compound & space group & case & method & remark & result \\
\hline
CaPtPdGa5 & No. 44 & - & OFR2 & - & density of states N(E) averaged over approximately EF ± 0.2 eV 0.286 states/eV per atom \\
PtCuGa4 & No. 123 & (1 0 1) surface plane, film 13.5 angstroms in thickness & r²SCAN & - & specific surface energy 1.02 J m⁻² \\
ScIrBi & No. 216 & (1 1 0) surface plane, film 11.3 angstroms in thickness & vdW-DF-cx & - & work function φ 4.12 eV \\
Sn2Si5C4Ge3 & No. 1 & - & MS0 & - & density of states N(E) averaged over approximately EF ± 0.4 eV 0.106 states/eV per atom \\
In3GaP2Sb2 & P1 & - & r²SCAN & - & a 4.304 Å; b-axis length 7.510 Å; unit-cell edge length c 7.520 Å \\
K5AuCl4 & C2/m & (100) surface, 12.9 Å film & r²SCAN+D3(BJ)+SOC & doubtful: it includes the strain energy of another functional's geometry & specific surface energy 0.41 J m⁻² \\
SrPt2ZnGe & I-4m2 & (100) surface, 8.7 Å film & HSE & - & work function φ 3.70 eV \\
MgHg4SeTe4 & No. 44 & (0 1 0) surface plane, film 9.1 angstroms in thickness & GGA-PBEsol & doubtful: the cells may differ in a second way, such as a distortion that only some of them made, so their differences needn't come from the stated change & theoretical energy band gap 0.63 eV \\